DFT results

FrCuMnF6 [P-1] by HSE -> theoretical direct band gap 3.57 eV, theoretical band-gap energy (incl. SOC) 3.49 eV